First-principles data

TiB2 (21-32) twin boundary (AlB2 type); DFT (r2SCAN); smallest distance between two B atoms: 1.72 Å; minimum B–Ti separation: 2.15 Å; smallest distance between two Ti atoms: 2.70 Å